Simulation summary

ordered ZnSe0.5S0.5 in P-4m2 | r2SCAN | band edge's slope at 300 K (conduction edge at a fixed lattice) -0.22 meV/K | band edge's zero point shift (conduction edge at a fixed lattice) -36 meV | band edge's shift at 300 K (conduction edge at a fixed lattice) -82 meV
strontium aluminate in P21 | r2SCAN | band edge's slope at 300 K (conduction edge at a fixed lattice) -0.38 meV/K | band edge's zero point shift (conduction edge at a fixed lattice) -201 meV | band edge's shift at 300 K (conduction edge at a fixed lattice) -268 meV
ScGa3N4 in Cm | r2SCAN | band edge's slope at 300 K (conduction edge at a fixed lattice) -0.20 meV/K | band edge's zero point shift (conduction edge at a fixed lattice) -89 meV | band edge's shift at 300 K (conduction edge at a fixed lattice) -125 meV
Al5P3Se3 in Pmm2 | r2SCAN | band edge's slope at 300 K (conduction edge at a fixed lattice) -0.15 meV/K | band edge's zero point shift (conduction edge at a fixed lattice) -48 meV | band edge's shift at 300 K (conduction edge at a fixed lattice) -75 meV
PKU-5 (Al4B6O15) | r2SCAN | band edge's slope at 300 K (conduction edge at a fixed lattice) -0.29 meV/K | band edge's zero point shift (conduction edge at a fixed lattice) -366 meV | band edge's shift at 300 K (conduction edge at a fixed lattice) -402 meV
Al4SiC4 in P63mc | r2SCAN | band edge's slope at 300 K (valence edge at a fixed lattice) 0.17 meV/K | band edge's zero point shift (valence edge at a fixed lattice) 125 meV | band edge's shift at 300 K (valence edge at a fixed lattice) 152 meV
rutile magnesium fluoride in P42/mnm | r2SCAN | band edge's slope at 300 K (valence edge at a fixed lattice) 0.59 meV/K | band edge's zero point shift (valence edge at a fixed lattice) 530 meV | band edge's shift at 300 K (valence edge at a fixed lattice) 607 meV
ordered InAs0.25P0.75 in Amm2 | r2SCAN | band edge's slope at 300 K (conduction edge at a fixed lattice) -0.11 meV/K | band edge's zero point shift (conduction edge at a fixed lattice) -16 meV | band edge's shift at 300 K (conduction edge at a fixed lattice) -42 meV
Ca3AsN in Pnma | r2SCAN | band edge's slope at 300 K (valence edge at a fixed lattice) -0.01 meV/K | band edge's zero point shift (valence edge at a fixed lattice) 41 meV | band edge's shift at 300 K (valence edge at a fixed lattice) 33 meV
ZnCaSrAs2 in Cmc21 | r2SCAN | band edge's slope at 300 K (valence edge at a fixed lattice) 0.05 meV/K | band edge's zero point shift (valence edge at a fixed lattice) 23 meV | band edge's shift at 300 K (valence edge at a fixed lattice) 33 meV
hexagonal lithium peroxide | r2SCAN | band edge's slope at 300 K (valence edge at a fixed lattice) 0.22 meV/K | band edge's zero point shift (valence edge at a fixed lattice) 414 meV | band edge's shift at 300 K (valence edge at a fixed lattice) 435 meV
Tm3NdS6 in P21/m | r2SCAN | band edge's slope at 300 K (valence edge at a fixed lattice) 0.20 meV/K | band edge's zero point shift (valence edge at a fixed lattice) 68 meV | band edge's shift at 300 K (valence edge at a fixed lattice) 103 meV
B8 barium oxide | r2SCAN | band edge's slope at 300 K (valence edge at a fixed lattice) 0.24 meV/K | band edge's zero point shift (valence edge at a fixed lattice) 167 meV | band edge's shift at 300 K (valence edge at a fixed lattice) 195 meV
CuErBaSe3 in Cmcm | r2SCAN | band edge's slope at 300 K (valence edge at a fixed lattice) 0.11 meV/K | band edge's zero point shift (valence edge at a fixed lattice) 37 meV | band edge's shift at 300 K (valence edge at a fixed lattice) 59 meV
lithium nitridovanadate in P42/nmc | r2SCAN | band edge's slope at 300 K (valence edge at a fixed lattice) 0.12 meV/K | band edge's zero point shift (valence edge at a fixed lattice) 159 meV | band edge's shift at 300 K (valence edge at a fixed lattice) 174 meV
WSc2O6 in P42/mnm | r2SCAN | band edge's slope at 300 K (valence edge at a fixed lattice) 0.23 meV/K | band edge's zero point shift (valence edge at a fixed lattice) 248 meV | band edge's shift at 300 K (valence edge at a fixed lattice) 282 meV
Al2GaCu3Se6 in C2 | r2SCAN | band edge's slope at 300 K (conduction edge at a fixed lattice) -0.16 meV/K | band edge's zero point shift (conduction edge at a fixed lattice) -26 meV | band edge's shift at 300 K (conduction edge at a fixed lattice) -62 meV
ZnSnAsP in I212121 | r2SCAN | band edge's slope at 300 K (conduction edge at a fixed lattice) -0.13 meV/K | band edge's zero point shift (conduction edge at a fixed lattice) -17 meV | band edge's shift at 300 K (conduction edge at a fixed lattice) -45 meV